DFT results

Compound	Space group	Case	experiment	Theory	Remark	Result
hexagonal Sc2Ru12P7 (scandium ruthenium phosphide)	P-6, #174	-	-	r2SCAN+D3(BJ)	-	density of states within about 0.4 eV of the Fermi energy 0.484 states/eV per atom
Cd5Se2STe2	Imm2	-	-	Stillinger-Weber (force field)	-	Voigt–Reuss–Hill shear modulus 26.72 GPa; Hill-averaged Young's modulus 67.94 GPa; highest Γ-point phonon frequency of the simulation cell 343.1 cm-1; mixing energy relative to Cd5S3Te2 and Cd5Se3Te2 in the Imm2 structure 1.860 meV atom⁻¹; Voigt-Reuss-Hill Poisson ratio ν_VRH 0.271; isotropic aggregate V_P 3.872 km/s
cubic YbB6 (ytterbium boride)	Pm-3m, #221	(110)-oriented surface, 8.7 Å film	YbB6 (Pm-3m): work function = 3.13 eV (thermionic emission)	N12	-	WF 4.9 eV
trigonal BaIrPdO6 (barium iridium palladium oxide)	P312, #149	(11-20)-oriented surface, 10.5 Å film	-	DFT (PBEsol)	-	E_surf 0.9 J/m2
trigonal ordered Sn0.25Ge0.6875Si0.0625	P3m1, #156	-	-	DFT (r2SCAN)	-	a 4.148 angstrom; c lattice constant 27.49 angstrom
trigonal Sr-Ca-Au-Zn compound SrCaAu2Zn2(11-20) surface	P-3m1, #164	6.8 Å film	-	HSE12s	doubtful	density of states within about 0.2 eV of the Fermi energy 0.543 states/eV per atom
monoclinic Sb6S2Te7	C2/m, #12	I_Te (site 2 of 4), 1 in 21	-	PBEsol+D3(BJ)	doubtful: it includes the strain energy of another functional's geometry	ΔE_sub -0.1 eV
tetragonal FrNaH2 (francium sodium hydride)	P4/nmm, #129	(100)-oriented surface, 9.0 Å film	-	HISS	-	ionisation energy 4.5 eV
AsS2	C2	sheet, 3 layers	-	r2SCAN+D3(BJ)	-	calculated minimum direct band gap 2.344 eV
rhombohedral RbBrCl2	R-3m, #166	neutral Br_Cl, 48-atom cell, from the pure elements	-	DFT (PBEsol)	-	formation energy E_f 0.2 eV
cubic Ag4MoWO8 (silver molybdenum tungsten oxide)	F-43m, #216	-	-	SCAN+rVV10	-	CBM effective mass 0.66 m₀
rock-salt SrS(110) surface	-	10.6 Å film	-	DFT (PBEsol)	-	E_surf 0.9 J/m2